{"compound": "reaction Pt(CH3)3Cp(g) + 8 H2O(g) → Pt(s) + 8 CO(g) + 15 H2(g)", "method": "CCSD(T) with measured sublimation enthalpies", "ΔHr at 298 K [eV]": 8.47}
{"compound": "amorphous In-Ga oxide (In:Ga = 2:1)", "system": "O atom (bonded to 1 In and 2 Ga; 3.55 Å from the defect) at an O vacancy (charge +2; the missing O was bonded to 2 In and 1 Ga; nearest metals Ga at 2.0 Å, In at 2.3 Å, In at 2.5 Å, Ga at 2.7 Å and In at 3.0 Å)", "method": "LAK on r2SCAN geometries", "remark": "such values missed their lab check; a learned potential made the glass", "¹⁷O quadrupolar coupling constant C_Q [MHz]": 4.05}
{"compound": "OH⁻-induced splitting of In(OH)2(H2O)-AsH2 (InAs model cluster) at its In–As bond under aqueous conditions", "system": "hydrolysis reaction, 3 additional explicit waters, etchant concentration 1 mol/L", "method": "ωB97M-V/SMD//B3LYP-D4", "remark": "this method missed its lab check; includes the metal's uptake of water; the metal may hold too few waters", "Gibbs energy of the first transition state relative to the separated reactants, In-As breaks, 25 °C [kJ/mol]": 65.0}
{"compound": "clean Ta-terminated θ-TaN(0001)", "system": "ordered monolayer of the carboxylic acid C13H26O2 (R-COOH → RCOO* + ½ H2, R = dodecyl)", "method": "r2SCAN+rVV10 on rev-vdW-DF2 geometries", "remark": "this kind of calculation missed its lab check; at one density or more, a carboxylate has bent over, and binds through its carbon too", "surface density that minimises the energy per adsorbed molecule (3.84, 4.48 and 5.38 compared) [molecules/nm²]": 3.84}